DFT results

Q: What does HSE06 (relaxed in HSE06) give for interstitial hydrogen in amorphous InGaZnO<sub>4</sub> quenched at 270 K/ps (independent structural model 3 with 168 atoms) (remark: a learned potential made the glass; not checked against measurements; the RPA puts such levels lower in energy)?
A: The depth of the (+1/-1) level below the conduction band edge with each charge state at its most stable site and only the hydride counted at -1 is -0.99 eV and the defect level +1/-1 below E<sub>C</sub> (positive = below the CBM), with each charge state at its minimum-energy site is -0.64 eV.